Calculated properties

Compound  Space group  Case  Theory  Remark  Isotropic ¹⁷⁷Hf hyperfine coupling a [MHz]  Axial ¹⁷⁷Hf hyperfine coupling b (A∥ = a + 2b) [MHz]
monoclinic hafnium(IV) oxide  P21/c, monoclinic  C–C defect pair (C_O–C_O), charge -1, spin 1/2, on the O site with 4 Hf at a mean 2.20 Å and the O site with 3 Hf at a mean 2.08 Å, about C1 symmetry, nucleus: Hf with 5 O at 2.03 to 2.46 Å and 2 C at 2.12 to 2.17 Å, 2.17 Å from the atom with the most spin  PBEsol on HSE06 geometries  hardly checked against measurements for such a metal; the orbital term is left out, and may be large; the isotropic part lacks core polarization  -11.0  -0.59
monoclinic hafnium zirconate  Pc, monoclinic  N substitutional on O (N_O), polar orthorhombic phase, Hf and Zr in alternate (001) planes, charge 0, spin 1/2, on the O site with 2 Hf and 1 Zr at a mean 2.11 Å, about C1 symmetry, nucleus: Hf with 1 N at 2.10 Å and 6 O at 2.11 to 2.24 Å, 2.1 Å from the atom with the most spin  DD-PBE0 on HSE06 geometries  this charge is never the stable one; the isotropic part lacks core polarization  -25.4  0.64
tetragonal hafnium(IV) silicate  I41/amd, tetragonal  interstitial H atom (H_i), charge 0, spin 1/2, about C2 symmetry, nucleus: Hf with 8 O at 2.11 to 2.29 Å, 2.87 Å from the atom with the most spin, mean of 2 alike  r2SCAN on HSE06 geometries  this charge is never the stable one; the isotropic part lacks core polarization  -3.49  -0.10